Simulation summary

r2SCAN run on low-density amorphous structure of InGaZnO4 at 5.24 grams per cubic centimetre, Ga atom (bonded to 4 O; 3.43 Å from the defect) at an O vacancy (charge +2; the missing O was bonded to 1 Ga and 2 Zn; nearest metals Zn at 2.1 Å, Zn at 3.1 Å, Zn at 3.3 Å, Zn at 3.4 Å and In at 3.4 Å) (remark: not checked against measurements; a learned potential made the glass; includes a lasting rearrangement of the glass; without the cell's charged background, about 0.2 eV higher per unit of positive charge; with the core hole its sign may differ) finished: initial-state contribution to the Ga 1s binding energy shift from the average over Ga atoms in the defect-free film = 0.51 eV, defect-induced initial-state shift in the Ga 1s binding energy of the same atom = 0.31 eV